DFT results

O3 adsorbed on bare GaP(110), coverage 0.80 per nm², reacted: split into O (on Ga and P), PO (with P from the surface, on Ga) and O (on Ga), 2 O-O bonds opened / ωB97M-V//r²SCAN+rVV10 (remark: the same calculation in r2SCAN+rVV10 missed its lab check) / energy change on reactive adsorption of the gas-phase molecule (negative if exothermic) -11.59 eV
InMe3 adsorbed on fluorinated α-Al2O3(0001), with 5.1 terminal F and 5.1 bridging F per nm², coverage 0.73 per nm², reacted: split into InC2H6 (on F) and CH3 (on Al), 1 In-C bond opened / r²SCAN+rVV10 (remark: not checked against measurements; other products may be lower) / energy change on reactive adsorption of the gas-phase molecule (negative if exothermic) -2.17 eV
SiH2(NEt2)2 adsorbed on bare Cu2O(111), coverage 0.81 per nm², reacted: split into SiC8H21N2 (on Cu and O) and H (on Cu), 1 Si-H bond opened / HSE06-D3//r²SCAN+rVV10 (remark: not checked against measurements; other products may be lower) / energy change on reactive adsorption of the gas-phase molecule (negative if exothermic) -3.61 eV
acetylacetone (enol) adsorbed on hydroxylated tetragonal SrTiO3(001), SrO-ended, with 3.3 OH that bridge two Sr and 3.3 lattice OH per nm², coverage 0.83 per nm², reacted: split into C5H7O2 (on Sr) and H (on O), 1 O-H bond opened / HSE06-D3//r²SCAN+rVV10 (remark: not checked against measurements; the real surface's reconstruction is left out; the surface is metastable, as it has a lower form; other products may be lower) / energy change on reactive adsorption of the gas-phase molecule (negative if exothermic) -2.00 eV
atomic N adsorbed on GaAs(100)-(2×2), ending in As dimers with one H each, coverage 0.78 per nm², reacted: NH (with H from the surface, on As and Ga) / r²SCAN+rVV10 (remark: not checked against measurements; other products may be lower) / energy change on reactive adsorption of the gas-phase molecule (negative if exothermic) -4.39 eV
O2 adsorbed on bare tetragonal W2N(001), of the β-Mo2N type, coverage 0.68 per nm², reacted: split into 2 × O (on W), 1 O-O bond opened / vdW-DF2 (remark: the same calculation in r2SCAN+rVV10 missed its lab check; the surface is metastable, as it has a lower form; other products may be lower) / energy change on reactive adsorption of the gas-phase molecule (negative if exothermic) -8.06 eV
Ge(100)-(2×1) with one OH and one H on each dimer (OH all on the same side of the row) and adsorbed NF3, coverage 0.78 per nm², reacted: split into NF2 (on Ge) and F (on Ge), 1 F-N bond opened / RPBE-D3//r²SCAN+rVV10 (remark: not checked against measurements; other products may be lower) / energy change on reactive adsorption of the gas-phase molecule (negative if exothermic) -1.93 eV
F2 adsorbed on bare bixbyite-structured In2O3(111), coverage 0.56 per nm², reacted: split into 2 × F (on In), 1 F-F bond opened / HSE06-D3//r²SCAN+rVV10 (remark: not checked against measurements; other products may be lower) / energy change on reactive adsorption of the gas-phase molecule (negative if exothermic) -3.79 eV